{"compound": "product adduct in the gas-phase ligand-exchange reaction of WOF4 with AlH3 to give WH(O)F3 and AlH2F", "system": "singlet state", "method": "ωB97M-V//ωB97X-D3(BJ) (ωB97X-V for some structures)", "remark": "not checked against measurements", "enthalpy relative to the separated reactants at 298 K [kJ/mol]": -170.9}
{"compound": "V_O defect in amorphous In-Zn oxide, In/Zn = 1/2", "system": "156-atom model no. 4, EF = E_CBM, chemical potential from ½O2", "method": "HSE06 (relaxed in HSE06)", "remark": "a learned potential made the glass; not checked against measurements", "site-minimum formation energy, charge +2 [eV]": 1.43, "site-minimum formation energy, charge 0 [eV]": 2.49}
{"compound": "low-density amorphous structure of InGaZnO4 at 5.53 grams per cubic centimetre", "system": "O atom (bonded to 1 Ga and 3 Zn; to 1 Ga and 2 Zn without the defect; 3.55 Å from the defect) at an O vacancy holding one H (charge +1; as H on metal; the missing O was bonded to 1 Ga and 2 Zn; nearest metals Ga at 1.7 Å, Zn at 1.8 Å, Zn at 2.4 Å, Zn at 3.3 Å and Zn at 3.4 Å)", "method": "DFT-r2SCAN", "remark": "such values missed their lab check; a learned potential made the glass", "¹⁷O quadrupolar coupling constant C_Q [MHz]": 4.23, "EFG asymmetry parameter η": 0.46}
{"compound": "clean Si(100)-p(2×2) with buckled dimers", "system": "etch step (*Si)2(*SiBr)SiBr → (*Si)2SiBr2 + *Si (Br moving from its neighbour; once the site has reacted with 1 Br2), 1.18 nm² surface cell", "method": "rev-vdW-DF2//r2SCAN+rVV10", "remark": "r2SCAN+rVV10 missed its lab check on barriers", "activation barrier [eV]": 1.47}
{"compound": "W(110) with its terrace covered by 0.9 Br per nm²", "system": "etch step *WBr2 + *Br → WBr3(g) (the W is an adatom, and takes Br from the terrace), 1.13 nm² surface cell", "method": "r2SCAN+rVV10", "remark": "the open-shell product is less sure", "ZPVE correction to the reaction energy to the isolated products [eV]": -0.03}
{"compound": "bare Cu(111) surface", "system": "reaction Hf(NMe2)4 → C8H23HfN4* + H* (by C-H scission; Hf(NMe2)4 = tetrakis(dimethylamido)hafnium) at a full inhibitor layer of 1-hexyne (bound by BuCCH → C6H9* + ½ H2; 6.1 per nm²), at a gas pressure of 10 Pa, in a 1.48 nm² simulation cell", "method": "transition-state theory on rev-vdW-DF2//r2SCAN+rVV10", "remark": "not checked against measurements; a surface atom is drawn up, over an unknown barrier; from a constrained structure, not a true saddle; with estimated vibrations", "log10(k/s⁻¹) from the adsorbed state at 250 °C": -35.4}
{"compound": "cyclo[CCHCH(O)CHCHCH](ads) on Rh(211)", "method": "rev-vdW-DF2", "shortest interfacial O–Rh bond, adsorbate O to surface Rh [Å]": 1.97, "shortest interfacial C–Rh bond, adsorbate C to surface Rh [Å]": 2.02, "shortest interfacial H–Rh bond, adsorbate H to surface Rh [Å]": 1.96, "internal O-C bond length of the adsorbate [Å]": 1.41, "longest C-C bond length in the adsorbate [Å]": 1.54}
{"compound": "Co–O bond scission on electron attachment to gas-phase CoO giving Co⁻ and neutral O", "method": "r2SCAN-D4//ωB97X-D3(BJ)", "remark": "not checked against measurements", "Eth (thermochemical, 0 K) [eV]": 3.59}
{"compound": "amorphous Al2O3 on amorphous SiO2", "system": "Si atom (bonded to 3 O at 1.62 to 1.64 Å; 1.5 Å from the defect's centre; 5.5 Å into the amorphous SiO2 from the interface) at an O vacancy (charge 0; 5.9 Å into the amorphous SiO2 from the interface) in a stack", "method": "HSE06 ΔSCF", "remark": "atoms' shifts narrowly missed their lab check; one small model of the interface; the frozen core made Si's shifts 12% too large in test molecules", "EB − ⟨EB⟩ for Si 2p (average taken inside the amorphous SiO2 without the defect) [eV]": -0.71}
{"compound": "gaseous WI3", "method": "PBE0-D3(BJ)", "W-I bond distance, center to ligand [Å]": 2.576, "q_IAO of the central W [e]": 0.64, "q(W) of the central atom from Bader analysis [e]": 1.15}
{"compound": "H2 adsorbed on Ru(10-11)", "method": "rev-vdW-DF2", "remark": "this method missed its lab check; some starts fell apart, so it may be short-lived", "adsorption energy E_ads (negative = bound) [eV]": -0.53}
{"compound": "RhSi", "space_group": "P213", "system": "0.2 at.% excess Si", "method": "r2SCAN + transition-state theory with r2SCAN vibrations", "remark": "this method missed its lab check on diffusion in compounds; a lower path may exist", "Arrhenius activation energy of the Rh net-transport diffusion coefficient (not the tracer one) at 300 °C [eV]": 2.81, "log10 D_Rh (cm²/s) at 100 °C, net transport, not tracer": -40.3, "log10 D_Rh (cm²/s) at 300 °C, net transport, not tracer": -27.0, "log10 D_Rh (cm²/s) at 400 °C, net transport, not tracer": -23.3, "diffusion prefactor D0 for net transport of rhodium, not tracer [cm²/s]": 0.005, "ΔV* for Rh diffusion (net transport, not tracer) [atomic volumes]": 0.42}
{"compound": "hydroxylated m-HfO2(001) (7.6 bridging OH nm⁻²) after exchange of 3.8 OH nm⁻² for F", "system": "1.05 nm² surface cell", "method": "HSE06//r2SCAN+rVV10", "energy of the slab's highest occupied electronic state, with the vacuum level at zero [eV]": -8.62, "conduction band minimum of the slab relative to vacuum [eV]": -2.64}
{"compound": "gas-phase reaction LaI2 → LaI + I", "method": "r2SCAN-D4//PBE0-D3(BJ)", "remark": "not checked against measurements; a ground state's spin is unsure", "bond dissociation enthalpy (BDE) at 298 K [kJ/mol]": 369.1}
{"compound": "pristine Ta(110)", "system": "C atom (in C2H5O; bonded to 2 H, O and C) of reacted EtOH (split into C2H5O (on Ta) and H (on Ta)), θ = 0.81 nm⁻²", "method": "PBEsol ΔSCF on r2SCAN+rVV10 geometries", "remark": "other products may be lower", "C 1s core-electron binding energy (CEBE) from EF on a scale anchored to one measured line [eV]": 286.27}
{"compound": "gaseous MoF3Cl⁻", "system": "quartet, anion of: chlorotrifluoromolybdenum", "method": "ωB97X-D3(BJ)", "Mo Hirshfeld charge [e]": 0.53, "per-atom F Hirshfeld charge [e]": -0.37, "Cl Hirshfeld charge [e]": -0.42, "Hirshfeld spin population ρ_spin(Mo)": 2.70, "per-atom F Hirshfeld spin population": 0.07, "Hirshfeld spin population ρ_spin(Cl)": 0.08}
{"compound": "Ba3Ge2N2", "space_group": "P2_1/m", "system": "r2SCAN-optimized geometry with lattice parameters b < a < c", "method": "LAK", "remark": "without dispersion, so weakly bound layers or chains may lie too far apart", "average carrier speed at the Fermi level [×10⁵ m/s]": 4.49}
{"compound": "amorphous In-Ga-Zn oxide (In:Ga:Zn = 5:1:6)", "system": "O atom (bonded to 2 In and 2 Zn; 3.52 Å from the defect) at an O vacancy (charge +2; the missing O was bonded to 3 In and 1 Zn; nearest metals In at 2.4 Å, In at 2.5 Å, Zn at 2.7 Å, In at 2.9 Å and Zn at 3.1 Å)", "method": "DFT-r2SCAN", "remark": "such values missed their lab check; a learned potential made the glass", "¹⁷O quadrupolar coupling constant C_Q [MHz]": 2.76, "EFG asymmetry parameter η": 0.54}
{"compound": "a free-standing (100) film of 8 cation layers cut from anatase (I41/amd) TiO2", "system": "2×1 cell, with 7 HF taken up on each face per 72 Å² cell", "method": "r2SCAN+rVV10", "remark": "not checked against measurements", "in-plane surface stress τ in the direction of the 7.55 Å cell vector (positive in tension) [N/m]": 0.47, "in-plane surface stress normal to the 7.55 Å lattice vector (positive = tensile) [N/m]": 0.66, "magnitude of the shear component of the surface stress along the 7.55 Å axis [N/m]": 0.12}
{"compound": "amorphous indium gallium zinc oxide with an atomic ratio of In:Ga:Zn = 2:3:1", "system": "O atom (bonded to 1 In and 2 Ga; 2.62 Å from the defect) at an O vacancy holding one H (charge +1; as H on metal; the missing O was bonded to 1 In and 2 Ga; nearest metals Ga at 1.7 Å, In at 2.0 Å, Ga at 2.8 Å, Ga at 2.9 Å and Ga at 3.3 Å)", "method": "LAK on r2SCAN geometries", "remark": "such values missed their lab check; a learned potential made the glass", "¹⁷O quadrupolar coupling constant C_Q [MHz]": 4.99}
{"compound": "aniline adsorbed on hydroxylated α-Al2O3(0001), with 15.3 bridging OH per nm²", "system": "adsorbed as the whole molecule, 0.73 per square nanometre", "method": "RPA+rSE@PBEsol//r2SCAN+rVV10", "remark": "not checked against measurements", "adsorption energy (negative if bound) [eV]": -0.64}
{"compound": "NH(ads) on CoSi(100) with Co/Si termination", "method": "rev-vdW-DF2", "Bader charge on the adsorbate (net) [e]": -1.35, "work function shift on adsorption at 1 adsorbate per 1.17 nm² [eV]": -0.27, "largest harmonic frequency of the adsorbed species [cm^-1]": 3386}
{"compound": "isolated neutral Na–Pd diatomic system", "system": "collision treated classically, repulsive wall only, lowest state found, as a function of relative translational energy", "method": "scalar-relativistic CCSD(T)", "remark": "not checked against measurements; less sure, as one determinant describes the pair poorly", "momentum-transport cross section for collisions at 300 eV [Å²]": 2.02, "momentum-transport cross section for collisions at 1000 eV [Å²]": 1.00, "momentum-transport cross section for collisions at 3000 eV [Å²]": 0.474}
{"compound": "gas-phase ion-pair formation e⁻ + NMe2Pr → (CH3)2NCHCH2CH3⁺ + H⁻ + e⁻", "system": "parent molecule: N,N-dimethylpropylamine", "method": "ωB97M-V//ωB97X-D3(BJ)", "remark": "not checked against measurements", "Eth (thermochemical, 0 K) [eV]": 8.13}
{"compound": "polar orthorhombic (Pca21) ZrO2 with Fe on 6.25% of the cation sites and compensating vacancies on 1.56% of the O sites", "system": "stress-free, one quasi-random Zr30Fe2O63 cell", "method": "r2SCAN+rVV10", "average QTAIM atomic charge of Fe [e]": 1.88, "average QTAIM atomic charge of Zr [e]": 2.69, "average QTAIM atomic charge of O [e]": -1.34}
{"compound": "atomic Cl on O-precovered Mo(110) (5.3 O/nm²)", "system": "surface cell area 1.12 nm²", "method": "rev-vdW-DF2", "remark": "this method missed its lab check on clean surfaces", "adsorption energy E_ads (negative = bound) [eV]": -4.15, "change in adsorbate binding energy from the clean surface (positive = weakened, negative = strengthened) [eV]": 0.27}
{"compound": "amorphous In-Ga oxide (In:Ga = 1:1)", "system": "O atom (bonded to 3 In; 3.49 Å from the defect) at an O vacancy (charge +2; the missing O was bonded to 3 In; nearest metals In at 1.9 Å, In at 2.3 Å, In at 2.4 Å, In at 3.1 Å and Ga at 3.2 Å)", "method": "LAK on r2SCAN geometries", "remark": "such values missed their lab check; a learned potential made the glass", "¹⁷O quadrupolar coupling constant C_Q [MHz]": 5.20}
{"compound": "the gas-phase reaction YF3 + NH3 → YF2(NH2) + HF", "method": "CCSD(T)//PBE0-D3(BJ)", "remark": "not checked against measurements", "reaction enthalpy at 298 K [kJ/mol]": 120.6}
{"compound": "α-cristobalite SiO2(101) with 4.9 F atoms per nm²", "system": "reaction Si* + F* + Hacnac(g) → Si(acnac)* + HF(g) (acnac = 4-iminopent-2-en-2-olate) at a top Si atom (originally bonded to 3 O and 1 F), 1.63 nm² surface cell", "method": "ωB97M-V//r2SCAN+rVV10", "remark": "not checked against measurements", "reaction energy ΔE for taking up the ligand [eV]": 0.20}
{"compound": "gas-phase ion-pair formation e⁻ + ZrCl4(thf) → ZrCl3(thf)⁺ + Cl⁻ + e⁻", "system": "thf: tetrahydrofuran", "method": "PBE0-D3(BJ)//ωB97X-D3(BJ)", "remark": "not checked against measurements", "Eth (thermochemical, 0 K) [eV]": 6.90}
{"compound": "one K atom on free-standing pristine monolayer 1H-MoTe2", "system": "where it lands, in a periodic sheet of 63 atoms", "method": "r2SCAN+rVV10", "remark": "the spin state depends on the k-mesh", "highest occupied level relative to vacuum on the atom side [eV]": -2.99, "LUMO energy relative to the vacuum level on the atom's side [eV]": -2.85}
{"compound": "GaN (gallium nitride)", "system": "V_N–Sc_Ga, M_tot = 0 μ_B at q = +3, M_tot = 1 μ_B at q = +2, metastable state at q = +3", "method": "DFT-r2SCAN", "remark": "the pair isn't bound at some charges; one charge would lose its carrier to a band; such energies were too low in their lab check", "vertical emission energy for radiative capture of an electron by the defect in charge state +3 [eV]": 2.06, "vertical excitation energy from the VBM to the defect level, initial charge state +3 [eV]": 0.31}